Computed values

Co1 F6 K1 Ni1 (space group No. 5) / r²SCAN+U / electron occupation of the 2p subshell per fluorine atom: 5.7 / DOS-weighted average of E − E_VBM over occupied F 2p states: -2.71 eV
Ni0.938Zn0.062O (space group No. 225), random mixed crystal / r²SCAN+U / net spin magnetic moment per atom: 0.00 μB per atom
Au1 Ga3 Sr2 (space group No. 25) / r²SCAN / electric field gradient V_zz at Au: 38.0 ×10²¹ V/m² / EFG asymmetry (Au): 0.56 / size of the Au NMR quadrupolar coupling C_Q: 502 MHz / frequency of the uppermost Au NQR line: 264 MHz
seligmannite PbCuAsS3, geometry optimized with r2SCAN / G0W0 and the Wannier-Mott model, for the lowest exciton, which may be dark or indirect (remark: with the binding by the Wannier–Mott model) / calculated optical band gap energy: 1.70 eV [measured: band gap = 1.33 eV (295 K)]
F6 Rb1 Te1 (space group No. 166) / r²SCAN / electron occupation of the 4p subshell per rubidium atom: 6.0 / DOS-weighted average of E − E_VBM over occupied Rb 4p states: -9.46 eV / electron occupation of the 5s subshell per tellurium atom: 1.3 / DOS-weighted average of E − E_VBM over occupied Te 5s states: -9.32 eV / electron occupation of the 5p subshell per tellurium atom: 1.2 / DOS-weighted average of E − E_VBM over occupied Te 5p states: -7.45 eV
Co2 Ti1 Zr1 (space group No. 123) / r²SCAN+SOC / magnetocrystalline anisotropy K: -0.15 MJ/m³ / magnetic anisotropy energy (MAE): -0.029 meV per magnetic atom
Fe1 Pt6 Zr1 (space group No. 123) / r²SCAN+SOC / magnetocrystalline anisotropy K: 0.66 MJ/m³ / magnetic anisotropy energy (MAE): 0.51 meV per magnetic atom
N3 P1 V1 (space group No. 38) / r²SCAN+SOC / magnetocrystalline anisotropy K: 0.0098 MJ/m³ / magnetic anisotropy energy (MAE): 0.0037 meV per magnetic atom